Computed values

PBEsol ΔSCF on r²SCAN+rVV10 geometries predicts that a C atom (in a molecule with no bond to the surface; bonded to 2 C and 2 Co) of intact adsorbed dicobalt hexacarbonyl tert-butylacetylene on OH-terminated amorphous SiO$_2$ (4.1 OH nm⁻²) (surface concentration Γ = 0.69 nm⁻²) (remark: not checked against measurements; one small patch, and a learned potential made the glass; the surface is metastable, as it has a lower form) has a core-level C 1s binding-energy shift (relative to C bonded to 2 C and 2 Co in gaseous CCTBA) of -0.65 eV.